Simulation summary

We ran DD-PBE0 on HSE06 geometries on Cl at the C position neighboring Mg at the Si position in 4H-SiC (4H polytype, charge 0, spin 1/2, on the hexagonal site of C and the quasi-cubic site of Si, about C1 symmetry, nucleus: Si with 3 C at 1.83 Å, 1 Cl at 2.47 Å and 3 Si at 2.61 to 2.64 Å, with the most spin) and found that its spin-up minus spin-down electron count in the atom's Voronoi cell is 0.311 electrons.

When the reaction N2H4* → 2 NH2* on Ru(10-15) precovered with 1.8 (Cp) per nm² (1.69 nm² cell) is calculated with rev-vdW-DF2 (remark: this method missed its lab check on clean surfaces' barriers; the clean surface's cell may differ in width), the transition-state destabilisation relative to the clean surface, both energies referenced to the gas (positive = less stable) is 0.23 eV.

When the band of the bend of OH bonded to Si (mixed with the Si-O stretch of OH bonded to Si; 3 modes per cell) at the reacting site after the step O-H* + O-HfBr3* → (O)2HfBr2* + HBr (earlier: HfBr4 binds at O-H and loses Br as HBr) on amorphous SiO2 surface carrying 4.1 × 10¹⁴ OH/cm² (1.5 nm² cell) is calculated with GGA-PBEsol (remark: such values missed their lab check in r2SCAN+rVV10; one small patch, and a learned potential made the glass; the product may have lower forms; less sure, as it couples to atoms that were held), the intensity-weighted ⟨ν̃_harm⟩ is 852 cm-1.

We ran RPBE on Si3N4 in P31c, no. 159 (α-Si3N4-type structure, in shear on (0001) along [11-20], other stresses relaxed) (remark: the same calculation in r2SCAN missed its lab check; the indices depend on the axes' setting, which may be turned 180° about c from the usual one) and found that its ideal shear strength (first maximum of the true stress) is 40.6 GPa.

We ran optB86b-vdW on r2SCAN geometries on interstitial Sn in WN in Pm-3m (remark: not checked against measurements; it pushes an atom of W off its site) and found that its E_sol(Sn) vs. bulk Sn is 4.56 eV.

We ran HSE06 on an O atom (bonded to 1 H at 0.96 Å and 2 Al at 1.80 to 1.88 Å; bonded to the added H; 3.0 Å into the amorphous Al2O3 from the interface) at an O vacancy with added 2 H (charge +4; 2.4 Å into the amorphous Al2O3 from the interface) in a stack of Al2O3 on SiO2 (both amorphous) (remark: one small model of the interface; includes a wider rearrangement of the stack; an unsure alignment; atoms move off their sites; the passivant doesn't stay bonded at the defect) and found that its IAO-derived net atomic charge q(O) in the ground state is -0.76 e.

We ran HSE06 + one-dimensional multiphonon theory on a vacant O site in wurtzite BeO in P63mc, no. 186 (net spin 0 μB at charge -2 and 1 μB at charge -3) (remark: a lower electronic state was found; one charge is never the lowest (negative U); one vibration describes it poorly; the repulsion is overstated; such values missed their lab check badly, and real capture can be far faster) and found that its direct MPE electron capture cross section at 300 K (initial charge -2) is 5.4e-23 cm², its direct MPE electron capture cross section at 450 K (initial charge -2) is 7.4e-22 cm², its direct multiphonon electron capture coefficient at 300 K for the defect in charge state -2 is 8.4e-16 cm³/s and its E_σ for electron capture near 300 K, initial charge state q = -2 is 0.17 eV.

We ran rev-vdW-DF2 on the band of the bend of CH bonded to two C and Hf (the 5th highest in wavenumber of 6 such; 4 modes per cell) at the reacting site after the step O-H* + HfCp2Cl2 → O-Hf(C5H5)2Cl* + HCl on OH-covered monoclinic HfO2(-111) (2.3 terminal OH nm⁻², 2.3 bridging OH nm⁻²) (1.3 nm² cell) (remark: not checked against measurements; the product may have lower forms) and found that its IR intensity per cell from the dynamic dipole normal to the surface is 2.3 km/mol.

We ran LAK with a full core hole on r2SCAN geometries on the O atom (of those within 4 Å) whose 1s level changes most at an O vacancy (charge +2) in a-InGaO (In:Ga = 1:2) (remark: such values missed their lab check; a learned potential made the glass; some sites include a lasting rearrangement of the glass) and found that its average O K-edge NEXAFS onset energy (6 sites each bonded to 2 In and 2 Ga, 0.25 Mb cross-section criterion, 1 eV broadening, aligned using the experimental ZnO peak) is 532.25 eV, its average O K-edge NEXAFS onset energy (16 sites each bonded to 1 In and 2 Ga, 0.25 Mb cross-section criterion, 1 eV broadening, aligned using the experimental ZnO peak) is 532.22 eV, its centre of gravity of the oxygen K-edge absorption spectrum over 528–548 eV, with 1 eV broadening and calibration to the measured peak of ZnO, averaged across 37 sites is 538.60 eV, its centre of gravity of the oxygen K-edge X-ray absorption from 528 to 548 eV, with 1 eV broadening and the energy scale set by the measured ZnO peak, smallest of 37 site values is 538.03 eV, its highest O K-edge XAS centroid among 37 sites (528–548 eV window, 1 eV broadening, aligned to the experimental peak of ZnO) is 539.15 eV and its dispersion (1 s.d.) of oxygen K-edge X-ray absorption centroids across 37 sites is 0.29 eV.

When atomic F on F-precovered Rh(111) (11.9 F/nm²) (1.01 nm² cell) is calculated with rev-vdW-DF2, the Bader net charge Q_ads is -0.47 e, the Δφ on adsorption is 0.01 eV and the highest harmonic vibrational frequency of the adsorbate is 536 cm-1.

When (111) cleavage through a layer of interstitial F in Al in Fm-3m, no. 225 (3.63 F per nm² or 1 per 4 primitive cells of the plane, neutral cell, cut between atomic planes 2.30 Å apart, with F in the crystal before cleaving) is calculated with r²SCAN (remark: estimated from the stress that remains), the out-of-plane expansion at the sheet is 0.39 Å.

When the gas-phase abstraction Cu(P(CH3)3)(acac) + CH3 → Cu(P(CH2)(CH3)2)(acac) + CH4 (acac: acetylacetonate) is calculated with ωB97X-D3(BJ), the d(C-H) for the reacting bond of reactant 1 is 1.10 Å, the Mayer bond order of the reacting C-H bond in the first reactant is 0.94, the Hirshfeld partial charge on the Cu atom of the first reactant is 0.29 e and the Hirshfeld (stockholder) charge on the carbon atom at the site of reaction in the first reactant is -0.17 e.

We ran r2SCAN+rVV10 on an individual molybdenum adatom on a two-monolayer pseudomorphic rhodium film on Cu(111) (remark: the adatom is metastable, as it's lower once it enters or rearranges the surface; the adatom is partly embedded, or the surface buckles under it; probably depends on the cell's size; the slab's magnetism may be an artefact; the added element's arrangement is assumed) and found that its exchange-reaction energy with a surface atom is -0.565 eV.

We ran HSE06 on Cl on O's site in amorphous In-Ga oxide (In:Ga = 2:1) (at an O site originally bonded to Ga at 1.87 Å, Ga at 1.89 Å, In at 2.41 Å, In at 2.47 Å) (remark: a learned potential made the glass; not checked against measurements; one site in one model; includes a lasting rearrangement of the glass) and found that its reaction energy for filling the oxygen vacancy with ½Cl2 (charge state 0 → +1, Fermi level at the CBM, negative if favorable) is -2.17 eV and its reaction energy for filling the oxygen vacancy with ½Cl2 (charge state +2 → +1, Fermi level at the CBM, negative if favorable) is -1.57 eV.

When Ti at the Mg position neighboring interstitial H in MgO (charge -1, C3v symmetry, local vibrational mode: the highest of 2) is calculated with r²SCAN, the H→D isotope shift of the defect's harmonic vibrational frequency is -565.2 cm-1 and the harmonic isotopic frequency ratio ω_H/ω_D (D substituted for the H atom of the defect) is 1.400.

We ran r2SCAN on HSE06 geometries on Ni on Al's site in wurtzite AlN in P63mc (charge -2, spin 1/2, about Cs symmetry, nucleus: Al with 4 N at 1.82 to 1.93 Å, 3.05 Å from the atom with the most spin) and found that its ²⁷Al C_Q is -7.27 MHz and its spin-up minus spin-down electron count in the atom's Voronoi cell is 0.001 electrons.

When a V_O–N complex near the Al2SiO5/GaN(0001) interface (0.8 Å into the amorphous Al2SiO5 from interface 1, the Ga face, (0001), of GaN against Al2SiO5) is calculated with HSE06 (remark: one site in one model; a lower structure may be missing; not checked against measurements), the binding energy of N relative to a free N atom (positive if bound), charge state +2 before and after binding is 2.36 eV, the binding energy of N in the p-type limit (E_F at the GaN VBM, free-atom reference, positive if bound) is 2.36 eV and the binding energy relative to an isolated N atom with the Fermi level at midgap of GaN (positive = bound) is 3.06 eV.

We ran PBEsol on r2SCAN geometries on Re diffusing by the vacancy mechanism in ZrC in Fm-3m, no. 225 (on Zr's site, paired with a vacancy of Zr) (remark: the same calculation in r2SCAN missed its lab check; a lower path may be missing) and found that its activation energy of diffusion at a fixed vacancy concentration is 3.91 eV.

When an In atom (bonded to 5 O; 3.17 Å from the defect) at an O vacancy holding two H (charge 0; as two H on metals; the missing O was bonded to 1 In, 1 Ga and 1 Zn; nearest metals Ga at 1.8 Å, Zn at 1.9 Å, In at 2.2 Å, Ga at 3.2 Å and Ga at 3.5 Å) in amorphous multicomponent oxide with In, Ga and Zn cations in a mole ratio of 3:2:1 is calculated with HSE06 on r2SCAN geometries (remark: such values missed their lab check, which had only other elements; a learned potential made the glass), the indium-115 quadrupolar coupling C_Q is -260 MHz.

We ran r²SCAN on an O atom (bonded to 2 In and 1 Ga; 3.37 Å from the defect) at an O vacancy (charge +2; the missing O was bonded to 2 In and 1 Ga; nearest metals Ga at 2.1 Å, In at 2.3 Å, In at 3.2 Å, In at 3.2 Å and Zn at 4.0 Å) in low-density amorphous InGaZnO4 (4.75 g/cm³) (remark: not checked against measurements; a learned potential made the glass; includes a lasting rearrangement of the glass; without the cell's charged background, about 0.2 eV higher per unit of positive charge; with the core hole its sign may differ) and found that its initial-state O 1s core-level shift (CLS) from the mean O binding energy in the defect-free film is -0.20 eV and its change in the atom's initial-state O 1s binding energy on introducing the defect is 0.36 eV.

When F at the S position neighboring N at the S position in 2H-MoS2 in P63/mmc, no. 194 (2H polytype, at the measured lattice, charge -1, Cs symmetry, atom: the defect's F, with 3 Mo and 1 N as neighbours) is calculated with r²SCAN, the ω_E (stiffest axis, all other atoms clamped) is 387 cm-1, the single-atom vibrational frequency along the axis of intermediate stiffness with all other atoms frozen is 249 cm-1 and the lowest vibrational wavenumber from the single-atom partial Hessian (all other atoms frozen) is 226 cm-1.

We ran ωB97M-V//ωB97X-D3(BJ) on the gas-phase dissociative electron attachment e⁻ + CrO2(OH)(OiPr) → CrO(OH)(OiPr) + O⁻ (remark: not checked against measurements; the double hybrid and the other functionals disagree) and found that its minimum energy thermochemically required for the reaction at 0 K is 2.47 eV.

When Bi at the Mo position in Mo3Si in Pm-3n, no. 223 (rich limits set by the pure elements or spontaneous vacancies, ignoring other compounds) is calculated with r²SCAN (remark: not checked against measurements), the heat of solution of bulk bismuth at the Mo-rich limit is 5.33 eV and the heat of solution of bulk bismuth at the Si-rich limit is 4.89 eV.

We ran HSE06 ΔSCF on an In atom (bonded to 4 O at 2.03 to 2.12 Å; 3.4 Å from the defect's centre; 5.6 Å into the amorphous InGaZnO4 from the other interface) at an O vacancy (charge +2; 6.3 Å into the amorphous InGaZnO4 from the interface) in a stack of HfO2 on InGaZnO4 (both amorphous) (remark: atoms' shifts narrowly missed their lab check; one small model of the interface; includes a wider rearrangement of the stack; atoms move off their sites) and found that its In 3d chemical shift relative to the same atom in the absence of the defect is 0.92 eV.